| Compound | Space group | Case | Theory | Ionization potential (IP) [eV] |
|---|---|---|---|---|
| RaCd$_{2}$Sb$_{2}$ | P$\bar{3}$m1, no. 164 | (10$\bar{1}$1) surface plane, film thickness 11.1 Å | r²SCAN+SOC | 3.63 |
| Al$_{2}$NP | Cm, no. 8 | (010) surface plane, film thickness 8.7 Å | PBEsol | 5.37 |
| M-type GdTaO4 | C2/c | (110) surface, 4.8 Å film | PBEsol+SOC | 5.15 |
| Na$_{2}$PtTe$_{2}$ | Cmc2$_{1}$, no. 36 | (100) surface plane, film thickness 7.8 Å | PBEsol | 4.41 |